First-principles data

Formula	Space group	Case	Method	Result
Fe2O3Pr2Se2	I4/mmm	biaxial ε∥ = +1.5%, (001) plane	PET-OMat-S (machine-learned potential)	E_strain 4.775 meV/atom; mean in-plane stress (negative in compression) 2.860 GPa
SrIr2O6	P-31m	+1.5% uniaxial strain along [0001]	r2SCAN	volume 14 Å^3/atom